Calculated properties

In5As2Sb3 [R3m]
functional: GGA-PBEsol
lowest zone-centre optic mode frequency (negative when imaginary): 25.38 cm-1

AuGeAs [R3m]
functional: HLE16
effective mass of electrons: 0.06 m0